CCSD(T)//ωB97X-D3(BJ) run on the gas-phase abstraction YCl3 + SiCl3 → YCl2 + SiCl4 (remark: the same calculation in ωB97M-V missed its lab check on transition metals' reaction enthalpies) finished: 298 K reaction enthalpy = 58.3 kJ mol⁻¹
PBE0-D3(BJ)//ωB97X-D3(BJ) run on the gas-phase protolysis Zr(CH3O)Cl3 + CH3OH → Zr(CH3O)2Cl2 + HCl (remark: the same calculation in ωB97M-V missed its lab check on transition metals' reaction enthalpies) finished: 298 K reaction enthalpy = 12.5 kJ mol⁻¹
ωB97M-V//ωB97X-D3(BJ) run on the gas-phase protolysis TaI5 + HBr → TaBrI4 + HI (remark: this method missed its lab check on transition metals' reaction enthalpies) finished: 298 K reaction enthalpy = -16.6 kJ mol⁻¹, free enthalpy of reaction ΔrG at 100 °C and 1 bar = -19.6 kJ mol⁻¹, free enthalpy of reaction ΔrG at 200 °C and 1 bar = -20.5 kJ mol⁻¹, free enthalpy of reaction ΔrG at 300 °C and 1 bar = -21.5 kJ mol⁻¹, free enthalpy of reaction ΔrG at 400 °C and 1 bar = -22.5 kJ mol⁻¹
PBE0-D3(BJ)//ωB97X-D3(BJ) run on the gas-phase abstraction Ga(C2H5)3 + NH2 → Ga(C2H4)(C2H5)2 + NH3 finished: 298 K reaction enthalpy = -75.6 kJ mol⁻¹
PBE0-D3(BJ)//ωB97X-D3(BJ) run on the gas-phase reaction MoCl5 + cyclo[OSiH2OSiH2OSiH2OSiH2] → Mo(OSiH2OSiH2OSiH2OSiH2Cl)Cl4, second reactant: a molecular model of a siloxane ring of four Si; surface modeled: silica (remark: not checked against measurements; the new group bends back onto the metal, which a surface may not allow) finished: 298 K reaction enthalpy = -46.1 kJ mol⁻¹
PW6B95-D3(BJ)//ωB97X-D3(BJ) run on gas-phase abstraction from Sn(CH₃)₄ by CH₃ to form Sn(CH₂)(CH₃)₃ and CH₄ finished: 298 K reaction enthalpy = -11.9 kJ mol⁻¹
PBE0-D3(BJ)//ωB97X-D3(BJ) run on F + Al(C₂H₅)₃ → HF + Al(C₂H₄)(C₂H₅)₂ (abstraction, gas phase) finished: 298 K reaction enthalpy = -204.9 kJ mol⁻¹
CCSD(T)//ωB97X-D3(BJ) run on reaction of GaH₂(C₂H₅) with H₂ to form GaH₃ and C₂H₆ in the gas phase finished: 298 K reaction enthalpy = -25.0 kJ mol⁻¹
ωB97M-V//ωB97X-D3(BJ) run on gas-phase ligand exchange Cu(P(CH3)3)(acac) + Al(CH3)3 → Cu(P(CH3)3)(CH3) + Al(acac)(CH3)2, acac: acetylacetonate (remark: not checked against measurements) finished: 298 K reaction enthalpy = -114.2 kJ mol⁻¹, free enthalpy of reaction ΔrG at 100 °C and 1 bar = -107.5 kJ mol⁻¹, free enthalpy of reaction ΔrG at 200 °C and 1 bar = -106.3 kJ mol⁻¹, free enthalpy of reaction ΔrG at 300 °C and 1 bar = -105.2 kJ mol⁻¹, free enthalpy of reaction ΔrG at 400 °C and 1 bar = -104.2 kJ mol⁻¹
PBE0-D3(BJ)//ωB97X-D3(BJ) run on gas-phase reaction Mo(cyclo[CH2CHCHCHCHCHCH])(CO)2 + Si(OH)3(Si(OH)3) → Mo(cyclo[CH2CHCHCHCHCHCH])(Si(OH)3)2(CO)2, second reactant: a molecular model of an oxygen vacancy, which is an Si-Si bond; surface modeled: silica (remark: not checked against measurements) finished: 298 K reaction enthalpy = -162.2 kJ mol⁻¹
ωB97M-V//ωB97X-D3(BJ) run on Cl + W(CH₃)₆ → HCl + W(CH₂)(CH₃)₅ (abstraction, gas phase) (remark: this method missed its lab check on transition metals' reaction enthalpies; a species has a lower, rearranged form) finished: 298 K reaction enthalpy = -25.8 kJ mol⁻¹, free enthalpy of reaction ΔrG at 100 °C and 1 bar = -42.9 kJ mol⁻¹, free enthalpy of reaction ΔrG at 200 °C and 1 bar = -47.2 kJ mol⁻¹, free enthalpy of reaction ΔrG at 300 °C and 1 bar = -51.6 kJ mol⁻¹, free enthalpy of reaction ΔrG at 400 °C and 1 bar = -55.9 kJ mol⁻¹
ωB97M-V//ωB97X-D3(BJ) run on the gas-phase protolysis Ti(OH)3Cl + H2O → Ti(OH)4 + HCl (remark: this method missed its lab check on transition metals' reaction enthalpies) finished: 298 K reaction enthalpy = 29.6 kJ mol⁻¹, free enthalpy of reaction ΔrG at 100 °C and 1 bar = 31.5 kJ mol⁻¹, free enthalpy of reaction ΔrG at 200 °C and 1 bar = 31.8 kJ mol⁻¹, free enthalpy of reaction ΔrG at 300 °C and 1 bar = 31.9 kJ mol⁻¹, free enthalpy of reaction ΔrG at 400 °C and 1 bar = 31.8 kJ mol⁻¹